formula  symmetry  functional  result
SrZnAsF  P4/nmm, tetragonal  DFT-r2SCAN  ρ 5.35 g/cm3; ΔE vs. competing phases -17 meV atom⁻¹; energy of cohesion 3.86 eV atom⁻¹
TiAl3-type VPt₃  -  DFT-r2SCAN  ρ 17.92 g/cm3; ΔE vs. competing phases -17 meV atom⁻¹; energy of cohesion 5.95 eV atom⁻¹; N(E_F) 0.72 per eV per atom
In₂AsTe  P-3m1, trigonal  r2SCAN+rVV10  ρ 5.58 g/cm3; ΔE vs. competing phases 29 meV atom⁻¹; energy of cohesion 3.09 eV atom⁻¹
ordered K₀.₅Li₀.₅YGeS₃  P2₁/m, monoclinic  DFT-PBEsol  ρ 3.38 g/cm3; ΔE vs. competing phases 48 meV atom⁻¹
CuGeSiP₃  Cm, monoclinic  DFT-r2SCAN  ρ 3.85 g/cm3; ΔE vs. competing phases 7 meV atom⁻¹; energy of cohesion 3.97 eV atom⁻¹
Ac₆AgS₄  I4/mmm, tetragonal  r2SCAN+rVV10  ρ 7.87 g/cm3; energy of cohesion 5.18 eV atom⁻¹
CuAl2VN4  Pmn21  DFT-r2SCAN  ρ 4.34 g/cm3; ΔE vs. competing phases 140 meV atom⁻¹; energy of cohesion 5.38 eV atom⁻¹
ZnAl₂SiN₄  Pc, monoclinic  DFT-r2SCAN  ρ 4.08 g/cm3; ΔE vs. competing phases 13 meV atom⁻¹; energy of cohesion 5.35 eV atom⁻¹